Simulation summary

Ta2Co3Si (P63/mmc), (10-10) surface, 12.5 Å film; HSE06 (remark: doubtful: it includes the strain energy of another functional's geometry); surface energy 3.2 J m⁻²
Al2 Cu1 La1 Ni1 (1 0 0) (P4/nmm, No. 129), d_slab = 4.2 Å; HSE06 (remark: doubtful: it includes the strain energy of another functional's geometry); surface energy 1.3 J m⁻²
Ni1 Pd1 Sn1 Ti1 (1 1 0) (F-43m, No. 216), d_slab = 4.4 Å; r2SCAN+rVV10; surface energy 1.6 J m⁻²
Eu1 F1 Sb1 Zn1 (1 0 0) (P4/nmm, No. 129), d_slab = 8.5 Å; HSE06 (remark: doubtful: it includes the strain energy of another functional's geometry); surface energy 0.6 J m⁻²
Hg1 S1 Se2 Zn2 (1 0 0) (I-4m2, No. 119), d_slab = 6.0 Å; AM05; surface energy 0.4 J m⁻²
NiAlGe (F-43m), (110) surface, 9.9 Å film; r2SCAN; surface energy 1.5 J m⁻²
NiCu2 (P-3m1), (0001) surface, 18.4 Å film; MS-B86bl; surface energy 1.5 J m⁻²
Ge2 Ni3 (0001) (R-3m, No. 166), d_slab = 18.3 Å; r2SCAN; surface energy 1.4 J m⁻²
MgZr3Co2 (P4/mmm), (110) surface, 6.5 Å film; PET-OMat-S (machine-learned potential); surface energy 1.1 J m⁻²
Bi1 Mg8 (1 0 0) (I4/mmm, No. 139), d_slab = 19.4 Å; r2SCAN+SOC (remark: doubtful: it includes the strain energy of another functional's geometry); surface energy 0.7 J m⁻²
Y2ZnAl (Fm-3m), (110) surface, 5.0 Å film; vdW-DF-C09 (remark: doubtful: it includes the strain energy of another functional's geometry); surface energy 1.5 J m⁻²
Ga1 O2 Pd1 (11-20) (R-3m, No. 166), d_slab = 8.8 Å; vdW-DF3-opt2 (remark: doubtful: it includes the strain energy of another functional's geometry); surface energy 1.5 J m⁻²
ordered Sr0.8Ca0.2O (0 0 1) (I4/m, No. 87), d_slab = 5.1 Å; r2SCAN+D3(BJ); surface energy 0.8 J m⁻²
LaSeCl (Pnma), (100) surface, 15.0 Å film; r2SCAN; surface energy 0.7 J m⁻²
Ir2 Pd1 Si2 (1 0 0) (P4/mbm, No. 127), d_slab = 7.0 Å; mBEEF (remark: doubtful: it includes the strain energy of another functional's geometry); surface energy 2.2 J m⁻²
Ag3 Pd1 (1 0 0) (Pmmn, No. 59), d_slab = 7.0 Å; BLYP; surface energy 0.6 J m⁻²
Au2 Cu1 Sn4 (0 0 1) (C2/m, No. 12), d_slab = 17.6 Å; rev-vdW-DF2 (remark: doubtful: it includes the strain energy of another functional's geometry); surface energy 0.6 J m⁻²
Ag5 Cu1 (0 1 0) (Cm, No. 8), d_slab = 8.5 Å; PBEsol; surface energy 1.2 J m⁻²
Al1 Ge1 O3 (11-20) (P-31m, No. 162), d_slab = 4.8 Å; PBEsol; surface energy 1.5 J m⁻²
Ba3 La1 O4 (0 1 0) (C2/m, No. 12), d_slab = 3.8 Å; r2SCAN+D3(BJ)-ATM; surface energy 0.6 J m⁻²
B1 Co3 (1 0 0) (Pnma, No. 62), d_slab = 10.2 Å; HSE06 (remark: doubtful: it includes the strain energy of another functional's geometry); surface energy 2.0 J m⁻²
Pt1 Rh1 Sr4 (0 0 1) (C2/c, No. 15), d_slab = 11.1 Å; r2SCAN; surface energy 0.6 J m⁻²
Y5Cu4Ga (P4/mmm), (110) surface, 9.7 Å film; PET-MAD-S 1.6 (machine-learned potential); surface energy 1.0 J m⁻²
Ti5 Zr1 (10-10) (P-62m, No. 189), d_slab = 8.9 Å; EAM (force field); surface energy 1.5 J m⁻²